Crystal	Theory	Remark	Energy required to break the bond at T = 0 K [eV]
removal of one fluorine atom from an isolated XeF3 molecule to leave XeF2	CCSD(T)//ωB97X-D3(BJ)	not checked against measurements	0.03